HfVBr6 in P-31m by rVV10 → electron effective mass m* 0.83 m_e
Cs2NaInCl4 in P2/m, no. 10 by DFT (PBEsol) → electron effective mass m* 0.64 m_e